When gallium substituting for zinc (Ga$_\text{Zn}$) in Cd2 Mg3 S6 Zn1 (space group P3m1, #156) (1 of 4 replaced) is calculated with HSE06, the calculated occupied-unoccupied gap is 0.000 eV. When a neutral scandium vacancy defect (Vac$_\text{Sc}$) (site 3 of 3) in Ge1 O5 Sc2 (space group C2/c, #15) (periodic cell with 48 atoms) is calculated with HSE06, the calculated occupied-unoccupied gap is 2.197 eV and the highest spin magnetic moment among all atomic sites is 0.838 Bohr magnetons. When a neutral sodium vacancy defect (Vac$_\text{Na}$) in Na2 O4 Pd3 (space group Immm, #71) (periodic cell with 36 atoms) is calculated with OFR2, the calculated occupied-unoccupied gap is 0.000 eV. We ran HSE12s on rhenium substituting for magnesium (Re$_\text{Mg}$) in antifluorite Mg$_2$Ge (space group Fm$\bar{3}$m, #225) (1 of 16 replaced) (remark: doubtful: a hybrid seldom loses a moment, so this one has probably kept a false state from its start) and found that its calculated occupied-unoccupied gap is 0.000 eV, its cell spin magnetic moment is 0.000 Bohr magnetons and its highest spin magnetic moment among all atomic sites is 0.000 Bohr magnetons. When magnesium substituting for aluminum (Mg$_\text{Al}$) (site 1 of 2) in Al2 Ga3 N4 P1 (space group Cm, #8) (1 of 6 replaced) is calculated with RS-DDH, the calculated occupied-unoccupied gap is 0.000 eV. We ran LDA on Cd6 S4 Se1 Te1 (space group P1, #1) and found that its calculated occupied-unoccupied gap is 0.073 eV. When In7As5Sb2 (space group Cm) is calculated with BEEF-vdW, the calculated occupied-unoccupied gap is 0.000 eV. We ran HSE06 on nitrogen substituting for carbon (N$_\text{C}$) (site 6 of 7) in C7 Si5 Ti2 (space group R3m, #160) (x_N = 14.3%) and found that its calculated occupied-unoccupied gap is 0.000 eV. We ran GW (G₀W₀@r2SCAN) on a neutral hydrogen vacancy defect (Vac$_\text{H}$) (site 1 of 3) in B4 H16 Li1 Y1 (space group P$\bar{4}$2m, #111) (periodic cell with 44 atoms) and found that its calculated occupied-unoccupied gap is 3.992 eV. We ran rev-vdW-DF2 on a neutral Se vacancy (site 3 of 3) in Mo4S5Se3 (space group P3m1) (36-atom cell) and found that its calculated occupied-unoccupied gap is 0.000 eV. We ran r2SCAN+rVV10 on iron substituting for tin (Fe$_\text{Sn}$) in ordered SnSi$_{1.5}$Ge$_{1.5}$C (space group C2, #5) (1 of 6 replaced) and found that its calculated occupied-unoccupied gap is 0.000 eV. When Sn substituting for Sb in BiSbTe (space group Pnma) (1 in 8) is calculated with HSE06, the calculated occupied-unoccupied gap is 0.000 eV.